hexagonal La2O3, Cr_{La} center, net spin 1 μB at charge +4 and 0 μB at charge +3 by hybrid DFT (HSE06) (remark: an unsure charge correction) → generalised configuration coordinate offset ΔQ between the +4 and +3 charge states 3.54 amu^½ Å, largest single-atom relaxation between charge states +4 and +3 0.27 angstrom